PBE gives Hf₃Nb₅C₂N₆ in Amm2 an E_f of -1.20 eV/atom.